Calculated properties

At the HSE06 hybrid DFT level, Rh substituting for In in orthorhombic LaInO3 (space group Pnma) (1 in 8) shows a substitution energy of 1.6 eV.